First-principles data

Calculations on a free-standing (010) film of 6 cation layers cut from polar orthorhombic (Pca21) HfO2 (polar axis c, at -3% biaxial strain, bare) with r2SCAN+rVV10 (remark: not checked against measurements; it may have no barrier to the lower form; only metastable) yield a γ$_{surf}$ (mean of both faces, relative to the equally strained crystal) of 2.4 J/m², an energy above the unstrained bulk P21/c phase of 741.3 meV per cation, an energy relative to the most stable structure found for this film of 162 meV per cation and an absolute value of the vacuum-level discontinuity across the film of 0.00 eV.